DFT results

formula & functional & remark & result \\
\hline
the reaction CH3C(CH2)NC(CH3)NCCH2* → CH2C(CH2)NC(CH3)NCCH2* + H* on Ni-terminated δ-Ni2Si(100) (axes b < a < c) & harmonic transition-state theory on optB88-vdW//rev-vdW-DF2 & the same calculation in rev-vdW-DF2 missed its lab check on barriers & log10 of the forward rate constant in s⁻¹ at 200 °C 5.3; log10 of the forward rate constant in s⁻¹ at 300 °C 6.6; log10 of the forward rate constant in s⁻¹ at 400 °C 7.5; log10 of the reverse rate constant in s⁻¹ at 300 °C, per site at unit coverages 8.5; log10 of the reactive sticking coefficient at 300 °C 0.0 \\
CH2CH* → CH2C* + H* on Ru(10-15) & harmonic transition-state theory on rev-vdW-DF2 & this method missed its lab check on barriers & log10 of the forward rate constant in s⁻¹ at 200 °C 10.0; log10 of the forward rate constant in s⁻¹ at 300 °C 10.6; log10 of the forward rate constant in s⁻¹ at 400 °C 11.0; log10 of the reverse rate constant in s⁻¹ at 300 °C, per site at unit coverages 4.1 \\
carbon-depositing step CCHCH2CCCHCHC* → CHCHCCCH2CHC* + C* on the (111) face of iridium & harmonic transition-state theory on RPBE//rev-vdW-DF2 & - & log10 of the forward rate constant in s⁻¹ at 200 °C -5.6; log10 of the forward rate constant in s⁻¹ at 300 °C -2.4; log10 of the forward rate constant in s⁻¹ at 400 °C -0.1; log10 of the reverse rate constant in s⁻¹ at 300 °C, per site at unit coverages 1.7 \\
SiH3Cl(a) → SiH3(a) + Cl(a) on CoSi2(110)-Co/Si & harmonic transition-state theory on rev-vdW-DF2 & this method missed its lab check on barriers; it probably has a faster way to split & log10 of the forward rate constant in s⁻¹ at 200 °C 7.8; log10 of the forward rate constant in s⁻¹ at 300 °C 8.7; log10 of the forward rate constant in s⁻¹ at 400 °C 9.3; log10 of the reverse rate constant in s⁻¹ at 300 °C, per site at unit coverages 1.7; log10 of the reactive sticking coefficient at 300 °C -3.2 \\
CH2C(O)CHCHCH + O → CH2C(O)CHCCH + OH reaction with all species adsorbed on Mo(110) & harmonic transition-state theory on r²SCAN+rVV10//rev-vdW-DF2 & the same calculation in rev-vdW-DF2 missed its lab check on barriers & 200 °C forward rate constant per site at unit coverages, log10(k/s⁻¹) -3.2; 300 °C forward rate constant per site at unit coverages, log10(k/s⁻¹) -0.3; 400 °C forward rate constant per site at unit coverages, log10(k/s⁻¹) 1.8; log10 of the reverse rate constant in s⁻¹ at 300 °C, per site at unit coverages 5.3 \\
splitting of Al(CH3)3I* into co-products Al(CH3)2I* and CH3* on the (111) face of copper & harmonic transition-state theory on r²SCAN+rVV10//rev-vdW-DF2 & the same calculation in rev-vdW-DF2 missed its lab check on barriers; an adsorbate has partly split & log10 of the forward rate constant in s⁻¹ at 200 °C 3.7; log10 of the forward rate constant in s⁻¹ at 300 °C 5.1; log10 of the forward rate constant in s⁻¹ at 400 °C 6.1 \\
elementary step Al(CH3CH(CH2)CH3)F* → CH3CH(CH2)CH3* + AlF* on RuAl(100) (Al termination) & harmonic transition-state theory on r²SCAN+rVV10//rev-vdW-DF2 & the same calculation in rev-vdW-DF2 missed its lab check on barriers & log10 of the forward rate constant in s⁻¹ at 200 °C 2.1; log10 of the forward rate constant in s⁻¹ at 300 °C 4.0; log10 of the forward rate constant in s⁻¹ at 400 °C 5.3; log10 of the reverse rate constant in s⁻¹ at 300 °C, per site at unit coverages 9.2 \\
CCHCHCHCCH2CH2CO + O → CCHCHCHCCHCH2CO + OH reaction with all species adsorbed on Rh(111) & harmonic transition-state theory on optB88-vdW//rev-vdW-DF2 & the same calculation in rev-vdW-DF2 missed its lab check on barriers & 200 °C forward rate constant per site at unit coverages, log10(k/s⁻¹) 1.4; 300 °C forward rate constant per site at unit coverages, log10(k/s⁻¹) 3.5; 400 °C forward rate constant per site at unit coverages, log10(k/s⁻¹) 5.0; log10 of the reverse rate constant in s⁻¹ at 300 °C, per site at unit coverages 4.8 \\